r2SCAN+rVV10 run on free-standing (011) slab of polar orthorhombic (Pca21) HfO2 with 8 cation layers, c as polar axis, N and F replacing O on the (+) and (−) surfaces respectively, 1 each per 37 Å² cell (remark: not checked against measurements) finished: effective coordination number (ECN) in cation layer 7, counting from the positively polarised face = 6.8, effective coordination number (ECN) in cation layer 8, counting from the positively polarised face = 5.3